When an In atom (bonded to 6 O at 2.10 to 2.51 Å) in amorphous InGaZnO4 with a low mass density of 5.24 g cm⁻³ (defect-free, melt-quenched sample 2) is calculated with DFT (r2SCAN) (remark: such values missed their lab check, which had only other elements; a learned potential made the glass), the C_Q(¹¹⁵In) is 177 MHz and the electric field gradient asymmetry parameter is 0.76.